Simulation summary

formula; symmetry; case; functional; change in relaxation volume upon pair formation [Å3]; maximum displacement d_max of the host atoms [Å]; net Bader charge of ruthenium [e]; nearest Ru–Mo separation [Å]; displacement of Ru from the ideal lattice site [Å]; net Bader charge of oxygen [e]
Mo; Im-3m; substitutional-interstitial Ru-O pair (Ru on the Mo site), 108-site supercell, 4.84 Å apart, sharing 1 host neighbour, O beside 6 Mo; DFT (r2SCAN); -0.4; 0.43; -0.80; 2.68; 0.16; -1.28